Simulation summary

(001)-oriented monoclinic Cr₂AgS₄ surface (space group C2/m, #12), t_film = 5.3 Å by DFT-r2SCAN (remark: doubtful) => largest local magnetic moment (spin contribution) 0.539 μ_B
trigonal CrSeBr (space group P3m1, #156), atomically thin sheet, number of layers: 2 by DFT (LDA) (remark: doubtful) => ionization potential 5.01 eV
(101)-oriented tetragonal BaCo₆As₄ surface (space group I4/mmm, #139), t_film = 3.7 Å by DFT-r2SCAN (remark: doubtful) => surface energy γ 1.02 J m⁻²
Sr2MgAu (space group P4/mmm), (110) surface, 8.1 Å film by PET-OMat-S (machine-learned potential) => surface energy γ 0.41 J m⁻²